Crystal; Space group; Theory; Result
Mn2CuGa; Fm-3m; DFT-r2SCAN; "ρ 7.37 g/cm³; formation energy ΔEcp relative to the most competing phases 46 meV/atom; E_coh 3.44 eV atom⁻¹; DOS at the Fermi level 0.43 per eV per atom"
Sr2YCoO5; P21; r2SCAN+U; "ρ 5.58 g/cm³; formation energy ΔEcp relative to the most competing phases 71 meV/atom"
tetragonal Co1 Pd2 Zr1; P4/mmm, #123; DFT-r2SCAN; "ρ 10.04 g/cm³; formation energy ΔEcp relative to the most competing phases 80 meV/atom; E_coh 5.21 eV atom⁻¹; DOS at the Fermi level 0.27 per eV per atom"
trigonal Ge1 Sb4 Se4; P-3m1, #164; r2SCAN+D4; "ρ 5.87 g/cm³; formation energy ΔEcp relative to the most competing phases 39 meV/atom; DOS at the Fermi level 0.01 per eV per atom"
orthorhombic Bi1 Cu1 K2; Cmcm, #63; r2SCAN+rVV10; "ρ 4.39 g/cm³; formation energy ΔEcp relative to the most competing phases 84 meV/atom; E_coh 2.42 eV atom⁻¹"
tetragonal Ag4 Au4 F32 K5 Tb1; P4, #75; DFT-r2SCAN; "ρ 4.78 g/cm³; formation energy ΔEcp relative to the most competing phases 29 meV/atom"
triclinic Co1 Cs1 H3 K1; P-1, #2; DFT-r2SCAN; "ρ 2.36 g/cm³; formation energy ΔEcp relative to the most competing phases 67 meV/atom; E_coh 2.40 eV atom⁻¹; DOS at the Fermi level 0.16 per eV per atom"
NiB8; P-1; DFT-r2SCAN; "ρ 3.56 g/cm³; formation energy ΔEcp relative to the most competing phases 89 meV/atom; E_coh 5.99 eV atom⁻¹; DOS at the Fermi level 0.13 per eV per atom"